Computed values

| compound | system | functional | remark | nearest-neighbour F–C distance, charge state +2 [Å] | displacement of F from the lattice site in charge state +2 [Å] | nearest-neighbour F–C distance, charge state -2 [Å] | displacement of F from the lattice site in charge state -2 [Å] |
|---|---|---|---|---|---|---|---|
| diamond (carbon) | F at a substitutional site | DD-RSH-CAM | this charge state isn't settled | 1.42 | 0.31 | 1.28 | 0.53 |